scandium tungstate (01-12) [R-3c]
functional: DFT (r2SCAN)
ionization energy: 8.57 eV

Ni1 Pd2 Ti1 [P63/mmc]
functional: DFT (r2SCAN)
crystal density: 9.65 g/cm³
energy above the convex hull of competing phases: 42 meV atom⁻¹
E_coh: 4.94 eV atom⁻¹
density of states at the Fermi energy: 0.37 per eV per atom

Mo1 N2 Ti1 (10-10) [P63/mmc]
functional: DFT (r2SCAN)
E_vac − EF: 3.68 eV

perovskite calcium titanate [Pnma]
functional: DFT (PBEsol)
crystal density: 4.10 g/cm³
energy above the convex hull of competing phases: -30 meV atom⁻¹
measured: density 4.03 g/cm³ (orthorhombic perovskite, from X-ray cell)

CsAg2VO4 [I-42m]
functional: r²SCAN+rVV10
CBM effective mass: 0.97 m₀

Re1 Zn5 Zr6 (132) [Cmmm]
functional: DFT (r2SCAN)
E_vac − EF: 4.18 eV

Al5 As3 S3 [P3m1]
functional: r²SCAN+rVV10
net spin moment: 0.00 μB per atom

Fe2 Ga1 (01-11) [P-3m1], slab: large
functional: the study of adsorption in BEEF-vdW (on RPBE's structures)
BEEF-vdW ensemble uncertainty in the H adsorption energy: 0.06 eV
BEEF-vdW ensemble uncertainty in the Cl adsorption energy: 0.14 eV
BEEF-vdW error estimate for the adsorption energy of hydrogen relative to that of chlorine: 0.14 eV

Mn1 P1 Sc1 [Pnma]
functional: DFT (r2SCAN)
incompressibility: 116 GPa

Cr2 La3 O12 Ru2 Sr1 [P1]
functional: r²SCAN, harmonic
r2SCAN frequency of the lowest optical mode at Γ (negative values denote imaginary frequencies): 74 1/cm
highest optical phonon frequency at the Gamma point calculated with r2SCAN without LO/TO splitting: 688 1/cm
r2SCAN frequency of the softest cell-doubling mode (imaginary shown as negative): -55 1/cm
most negative vibrational frequency with the r2SCAN meta-GGA (0 if all frequencies are real): -55 1/cm
maximum phonon frequency (r2SCAN): 689 1/cm

Pt8 Rb1 Si8 [P422]
functional: DFT (r2SCAN)
crystal density: 9.64 g/cm³
E_coh: 5.58 eV atom⁻¹
density of states at the Fermi energy: 0.188 per eV per atom

KPb2BiSe4 [C2/m]
functional: r²SCAN+rVV10
net spin moment: 0.00 μB per atom